1. O1-cobalt dioxide (P-3m1), element: Li: r²SCAN+U mean binding energy of Li in the voids 4.31 eV, mean voltage on filling with Li 4.31 V, swelling on filling with Li 1.3 %, Li atoms taken up per formula unit 1, energy above rivals once filled with Li -58 meV per atom